Calculated properties

Task: estimate the MACE-MPA-0 (machine-learned potential) result for Nb3As3IBr2 (No. 8).
Answer: formation energy -0.37 eV per atom

Task: estimate the PBEsol result for tin lead germanide (SnPbGe2) (No. 31).
Answer: formation energy 0.15 eV per atom

Task: estimate the r²SCAN+D3(BJ)+SOC result for the (100) surface plane of thorium ruthenium germanide (ThRu2Ge2) (No. 139) (slab thickness = 8.5 Å).
Answer: work function 4.26 eV

Task: estimate the PBEsol result for lithium manganese oxide (Li2MnO2) (No. 164).
Answer: theoretical band gap 1.01 eV

Task: estimate the r²SCAN result for GaAl2As2P (No. 156).
Answer: theoretical band gap 1.62 eV

Q: What does PBE+D3(BJ) give for an ultrathin sheet of indium sulfide (InS) (No. 194) (3-layer)?
A: The ionization energy is 5.99 eV.

Q: What does r²SCAN give for Sb substituting for Ge in Ti4Si3Ge (Fmmm) (1 in 4)?
A: The lattice constant a is 7.278 Å, the lattice constant b is 7.563 Å, the lattice constant c is 8.838 Å, the mean distance from the doped site to its 12 nearest neighbours is 2.876 Å and the change in volume per atom is 2.693 %.

Q: What does PBE+D3 give for the (11-20) surface plane of Cu-Sn-Bi compound Cu2SnBi (No. 187) (slab thickness = 6.4 Å) (remark: doubtful)?
A: The density of states within about 0.2 eV of the Fermi level is 0.453 states/eV per atom.

Q: What does LDA give for the (11-20) surface of CdHgSSe (R3m) (8.5 Å film)?
A: The ionization energy is 5.90 eV.

Q: What does r²SCAN give for niobium boride (Nb3B2) (No. 127)?
A: The density of states within about 0.4 eV of the Fermi level is 0.302 states/eV per atom.

Q: What does LDA give for a (110)-cut slab of Sr-Mg-Sc-Cd compound SrMgScCd (thickness: approx. 8 Å)?
A: The work function is 3.29 eV.

Task: estimate the PET-OMat-S (machine-learned potential) result for the (10-10) surface plane of molybdenum carbide (MoC) (No. 194) (slab thickness = 10.0 Å).
Answer: surface energy 2.13 J/m²